Calculated properties

PBEsol on rescaled r2SCAN geometries predicts that the substitutional Ru-S pair (both on Cu sites) in Cu [Fm-3m, cubic] (108-site supercell, 3.80 Å apart, on lattice sites 3.57 Å apart, sharing 4 host neighbours) (remark: the same calculation in r2SCAN missed its lab check on indium's pairs in Cu and Ag) has an E_b (positive if bound) of -0.073 eV. rev-vdW-DF2 gives one Rh atom on substrate-free monolayer 1H-TaS2 with one vacant Ta site (remark: the same calculation in r2SCAN+rVV10 missed its lab check) a binding energy at the most stable site, relative to the free atom (positive = bound) of 10.16 eV, an energy at the top of the pass-through barrier, relative to the atom far from the sheet of -6.16 eV, an E_f at the lowest-energy site (μ_Rh = bulk Rh) of -4.04 eV, an energy relative to bulk Rh at the transition state for passing through of -0.04 eV, an energy relative to an adatom on the pristine sheet at its deepest site of -5.50 eV and an E_TS for penetration vs. adatom on the pristine sheet of -1.50 eV. RPBE on r2SCAN+rVV10 geometries gives one Bi atom on free-standing graphene with a six-atom hole (one ring) whose 6 rim atoms are replaced by O (remark: the same calculation in r2SCAN+rVV10 missed its lab check) a binding energy at the most stable site, relative to the free atom (positive = bound) of -0.11 eV and an energy relative to an adatom on the pristine sheet at its deepest site of -0.01 eV. PBEsol on rescaled r2SCAN geometries predicts that the substitutional In-Zn pair (both on Ag sites) in Ag [Fm-3m, cubic] (108-site supercell, 5.03 Å apart, on lattice sites 5.03 Å apart, sharing 2 host neighbours) (remark: the same calculation in r2SCAN missed its lab check on indium's pairs in Cu and Ag) has an E_b (positive if bound) of -0.003 eV. HSE06+rVV10 on r2SCAN+rVV10 geometries predicts that Y adatom on free-standing graphene with a divacancy having 4 edge C atoms substituted by O (remark: the same calculation in r2SCAN+rVV10 missed its lab check) has a binding energy at the most stable site, relative to the free atom (positive = bound) of 4.60 eV, an energy at the top of the pass-through barrier, relative to the atom far from the sheet of -2.89 eV, an energy relative to an adatom on the pristine sheet at its deepest site of -2.90 eV and an E_TS for penetration vs. adatom on the pristine sheet of -1.20 eV. RPBE on r2SCAN+rVV10 geometries gives one Fe atom on free-standing monolayer 1H-MoS2 with one Mo vacancy (remark: the same calculation in r2SCAN+rVV10 missed its lab check) a binding energy at the most stable site, relative to the free atom (positive = bound) of 8.20 eV and an energy relative to an adatom on the pristine sheet at its deepest site of -6.63 eV. RPBE on rescaled r2SCAN geometries gives interstitial N paired with interstitial O in Al [Fm-3m, cubic] (108-site supercell) (remark: not checked against measurements; takes r2SCAN's k-mesh correction, which is too large for this functional; the interaction reaches far, so further shells and periodic images may matter) a binding energy of the lowest-energy configuration found (positive = attractive) of 0.318 eV. HSE06+rVV10 on r2SCAN+rVV10 geometries gives an isolated Mo atom on unsupported graphene with a 21.8° tilt GB made up of five- and seven-membered rings (remark: the same calculation in r2SCAN+rVV10 missed its lab check) a binding energy at the most stable site, relative to the free atom (positive = bound) of 0.69 eV, an energy at the top of the pass-through barrier, relative to the atom far from the sheet of 4.53 eV, an energy relative to an adatom on the pristine sheet at its deepest site of -0.42 eV and an E_TS for penetration vs. adatom on the pristine sheet of 4.80 eV. rev-vdW-DF2 on r2SCAN+rVV10 geometries predicts that single Sn atom on S-deficient freestanding monolayer 1T-HfS2, with a closest pair of S atoms removed from the top and bottom surfaces (remark: the same calculation in r2SCAN+rVV10 missed its lab check; may not be converged) has a binding energy at the most stable site, relative to the free atom (positive = bound) of 3.01 eV, an energy at the top of the pass-through barrier, relative to the atom far from the sheet of -2.14 eV, an energy relative to an adatom on the pristine sheet at its deepest site of -0.76 eV and an E_TS for penetration vs. adatom on the pristine sheet of 0.11 eV. r2SCAN+rVV10 gives isolated Sb atom on defective free-standing ML 1T-HfSe2 (one V_Se, upper Se sublayer) (remark: this method missed its lab check; may not be converged) a binding energy at the most stable site, relative to the free atom (positive = bound) of 3.44 eV, an energy at the top of the pass-through barrier, relative to the atom far from the sheet of 0.69 eV, an E_f at the lowest-energy site (μ_Sb = bulk Sb) of -0.65 eV, an energy relative to bulk Sb at the transition state for passing through of 3.48 eV, an energy relative to an adatom on the pristine sheet at its deepest site of -3.08 eV and an E_TS for penetration vs. adatom on the pristine sheet of 1.05 eV. r2SCAN+rVV10 gives one Ta atom on free-standing monolayer 1T-HfSe2 with two Se vacancies, one in each face and as close as they can be (remark: this method missed its lab check; the empty opening is metastable) a binding energy at the most stable site, relative to the free atom (positive = bound) of 5.79 eV, an energy at the top of the pass-through barrier, relative to the atom far from the sheet of -4.47 eV, an E_f at the lowest-energy site (μ_Ta = bulk Ta) of 2.51 eV, an energy relative to bulk Ta at the transition state for passing through of 3.83 eV, an energy relative to an adatom on the pristine sheet at its deepest site of -0.99 eV and an E_TS for penetration vs. adatom on the pristine sheet of 0.32 eV. rev-vdW-DF2 on r2SCAN+rVV10 geometries predicts that one Sc atom on free-standing monolayer h-BN with a 21.8° tilt boundary of pentagons and heptagons, with B-B bonds (remark: the same calculation in r2SCAN+rVV10 missed its lab check) has a binding energy at the most stable site, relative to the free atom (positive = bound) of 1.67 eV, an energy at the top of the pass-through barrier, relative to the atom far from the sheet of 1.65 eV, an energy relative to an adatom on the pristine sheet at its deepest site of -1.14 eV and an E_TS for penetration vs. adatom on the pristine sheet of 2.18 eV. RPBE on r2SCAN+rVV10 geometries gives one Mg atom on free-standing monolayer graphene with a pore from four removed atoms (one C and its three nearest neighbours) edged by 6 atoms each bearing one H (remark: the same calculation in r2SCAN+rVV10 missed its lab check) a binding energy at the most stable site, relative to the free atom (positive = bound) of -0.12 eV, an energy at the top of the pass-through barrier, relative to the atom far from the sheet of 0.97 eV, an energy relative to an adatom on the pristine sheet at its deepest site of 0.07 eV and an E_TS for penetration vs. adatom on the pristine sheet of 0.92 eV. RPBE on r2SCAN+rVV10 geometries predicts that one Pb atom on free-standing graphene with a six-atom hole (one ring) whose 6 rim atoms are replaced by O (remark: the same calculation in r2SCAN+rVV10 missed its lab check) has a binding energy at the most stable site, relative to the free atom (positive = bound) of 0.06 eV and an energy relative to an adatom on the pristine sheet at its deepest site of -0.09 eV. RPBE on r2SCAN+rVV10 geometries gives Cd adatom on a free-standing graphene sheet with a C monovacancy edged by 3 N dopants, one on each rim site (remark: the same calculation in r2SCAN+rVV10 missed its lab check) a binding energy at the most stable site, relative to the free atom (positive = bound) of 0.28 eV, an energy at the top of the pass-through barrier, relative to the atom far from the sheet of 4.63 eV, an energy relative to an adatom on the pristine sheet at its deepest site of -0.39 eV and an E_TS for penetration vs. adatom on the pristine sheet of 4.51 eV. r2SCAN+rVV10 gives one Ti atom on a free-standing InSe monolayer missing one Se atom from its upper face (remark: this method missed its lab check; a lower state that displaces an atom of the sheet isn't counted) a binding energy at the most stable site, relative to the free atom (positive = bound) of 4.21 eV, an E_f at the lowest-energy site (μ_Ti = bulk Ti) of 0.67 eV and an energy relative to an adatom on the pristine sheet at its deepest site of -2.61 eV.